DFT results

Sc6InAlN8 (scandium indium aluminum nitride) (Cm), neutral Sc vacancy (site 5 of 6), supercell size: 32 atoms, reference: pure elements / r2SCAN+SOC (remark: doubtful: it includes the strain energy of another functional's geometry) / formation energy 10.11 eV
intermetallic Mg2Pd (I4_1/amd), neutral Mg vacancy (14-fold site), supercell of 48 atoms, under magnesium-rich conditions / optB88-vdW (remark: doubtful: it includes the strain energy of another functional's geometry) / formation energy 1.42 eV
TaNb3As2P2 (C2), neutral As vacancy (site 2 of 2), 32-atom cell, from the pure elements / DFT-PBEsol / formation energy 4.12 eV
intermetallic Sr2IrCu3Ga4 (P-4m2), neutral interstitial Ir, supercell size: 30 atoms, reference: pure elements / DFT-PBEsol / formation energy 0.87 eV
CuInTe2 (copper indium telluride) (Pmn2_1), neutral interstitial Cu, supercell size: 32 atoms, reference: pure elements / r2SCAN+D4+SOC (remark: doubtful: it includes the strain energy of another functional's geometry) / formation energy 1.13 eV
CdI2 (cadmium(II) iodide), neutral I vacancy in a sheet, supercell of 36 atoms, under iodine-rich conditions / DFT (LDA) / formation energy 3.36 eV
LuCo3B2 (lutetium cobalt boride) (P6/mmm), neutral Co vacancy, supercell size: 36 atoms, reference: pure elements / hybrid DFT (HSE06) (remark: doubtful: it includes the strain energy of another functional's geometry) / formation energy 2.14 eV
WB2 (tungsten diboride) (R-3m), neutral interstitial B, supercell of 36 atoms, under boron-rich conditions / r2SCAN+rVV10 / formation energy 1.69 eV
intermetallic MgZr3 (P4/mmm), neutral Zr vacancy (next to 4 Mg and 8 Zr), supercell of 36 atoms, under magnesium-rich conditions / mBEEF (remark: doubtful: it includes the strain energy of another functional's geometry) / formation energy 1.96 eV
intermetallic Ti2WMn3 (P4/mmm), neutral Mn vacancy (8-fold site), supercell size: 24 atoms, reference: pure elements / PET-OMat-S (machine-learned potential) / formation energy 1.99 eV
intermetallic MnCoAl12 (Amm2), neutral Mn on the Al site (next to 9 Al and 2 Co), supercell size: 42 atoms, reference: pure elements / DFT (LDA) (remark: doubtful: it includes the strain energy of another functional's geometry) / formation energy 0.12 eV
Hf5S2Se6Te2 (P3m1), neutral Te vacancy (site 2 of 2), supercell size: 45 atoms, reference: pure elements / r2SCAN+D3(BJ)-ATM (remark: doubtful: it includes the strain energy of another functional's geometry) / formation energy 2.94 eV
Ge2Hf3SiTi3 (P31m), neutral Hf on the Ti site, supercell size: 27 atoms, reference: pure elements / DFT (LDA) (remark: doubtful: it includes the strain energy of another functional's geometry) / formation energy 0.19 eV
Sc2GaAl2N5 (scandium gallium aluminum nitride) (Imm2), neutral Al on the Sc site (site 1 of 2), supercell size: 50 atoms, reference: pure elements / DFT (r2SCAN) / formation energy 0.29 eV
AlAsGa7Sb7 (R3m), neutral Al on the Ga site (site 2 of 7), supercell size: 48 atoms, reference: pure elements / SG4 (remark: doubtful: it includes the strain energy of another functional's geometry) / formation energy 0.11 eV
ordered Hf0.5Ti0.5Se2 (Imma), neutral interstitial Se, supercell size: 24 atoms, reference: pure elements / DFT (r2SCAN) (remark: doubtful) / formation energy 3.29 eV
ordered Sn0.1Ge0.3Si0.6 (I-4m2), neutral H interstitial defect, supercell size: 30 atoms, reference: pure elements / PET-MAD-S 1.6 (machine-learned potential) / formation energy 1.32 eV
CaLa3Se4 (calcium lanthanum selenide) (Pm-3m), neutral La on the Ca site, supercell size: 32 atoms, reference: pure elements / r2SCAN+D3(BJ)-ATM (remark: doubtful: it includes the strain energy of another functional's geometry) / formation energy -0.16 eV
ordered LiCl0.5Br0.5 (P-4m2), neutral Br on the Cl site, supercell size: 32 atoms, reference: pure elements / DFT-PBEsol / formation energy 0.40 eV
intermetallic Pd2AuSn (P4/mmm), neutral O interstitial defect, supercell size: 32 atoms, reference: pure elements / MACE-MPA-0 (machine-learned potential) / formation energy 0.50 eV
intermetallic Ba2CaPd3Bi4 (P-4m2), neutral Bi vacancy (site 3 of 3), supercell size: 30 atoms, reference: pure elements / DFT (r2SCAN) / formation energy 1.87 eV
intermetallic Ca2ZnGa7 (P-4m2), neutral C interstitial defect, supercell size: 30 atoms, reference: pure elements / PET-OMAD-S (machine-learned potential) / formation energy 2.62 eV
intermetallic NbW (P4/nmm), neutral Nb vacancy, supercell of 32 atoms, under tungsten-rich conditions / r2SCAN+SOC (remark: doubtful: it includes the strain energy of another functional's geometry) / formation energy 3.94 eV
intermetallic V4Cr (R-3m), neutral Cr vacancy, supercell of 35 atoms, under vanadium-rich conditions / r2SCAN+rVV10 / formation energy 2.79 eV
intermetallic Sc2Cu2Bi (P4/mbm), neutral N interstitial defect, supercell size: 30 atoms, reference: pure elements / r2SCAN+SOC (remark: doubtful: it includes the strain energy of another functional's geometry) / formation energy -1.93 eV
ZrTa5C6 (zirconium tantalum carbide) (P2/m), neutral Ta vacancy (site 3 of 3), supercell size: 24 atoms, reference: pure elements / DFT (r2SCAN) / formation energy 4.69 eV
cubic BaO3Os, neutral Ba vacancy, supercell size: 35 atoms, reference: pure elements / MACE-MPA-0 (machine-learned potential) / formation energy 4.29 eV
Pt2S2Se4Ta (Cm), neutral Pt vacancy (next to 1 S and 5 Se), supercell size: 27 atoms, reference: pure elements / rVV10 / formation energy 1.45 eV
Ga8N7P (Cm), neutral Ga vacancy (site 5 of 6), 32-atom cell, from the pure elements / DFT-PBEsol / formation energy 6.21 eV
intermetallic Ti2Cu3Al (P6_3/mmc), neutral Ti vacancy, supercell size: 36 atoms, reference: pure elements / DFT-PBEsol / formation energy 2.43 eV
Ga4B3P7 (Cm), neutral P vacancy (site 5 of 7), 42-atom cell, from the pure elements / PBEsol+D3 (remark: doubtful: it includes the strain energy of another functional's geometry) / formation energy 2.87 eV
Nb2InC MAX phase (P63/mmc), neutral Nb vacancy, 32-atom cell, from the pure elements / DFT-PBEsol / formation energy 3.52 eV